First-principles data

(101) surface of α-cristobalite SiO2 with 4.9 Q³ silanols/nm², band of the rock of CH3 bonded to N (mixed with the C-C stretch of CH bonded to two C and Hf; the 2nd highest in wavenumber of 3 such; 3 modes per cell) at the reacting site after the step O-H* + HfCp(NMe2)3 → O-Hf(C5H5)(NMe2)2* + HNMe2, 1.6 nm² surface cell | rev-vdW-DF2 (remark: not checked against measurements; the product may have lower forms) | infrared intensity (per cell, field normal to the surface) 13 km/mol
Si(001)-(2×1) surface terminated with hydrogen except at the reaction site, band of the Ge-B stretch of BH2 bonded to Ge and Si (mixed with the Si-B stretch of BH2 bonded to Ge and Si; motion of the slab's own bonds; one mode per cell) at the reacting site after the step B2H6(g) → BH3* + BH3(g) (at the two atoms of one dimer (bare Si and bare Ge)), 2.4 nm² surface cell | PBEsol (remark: not checked against measurements; the product may have lower forms) | infrared intensity (per cell, field normal to the surface) 1.2 km/mol
β-Si3N4(0001) with NH2 and NH coverages of 6.0 and 6.0 nm⁻², band of the antisymmetric N-H stretch of weakly hydrogen-bonded NH2 bonded to Si (2 modes per cell) at the reacting site before the step N-H* + SiH3(NiPr2) → N-SiH3* + HNiPr2, 1.5 nm² surface cell | r2SCAN+rVV10 (remark: not checked against measurements) | infrared intensity (per cell, field normal to the surface) 7.4 km/mol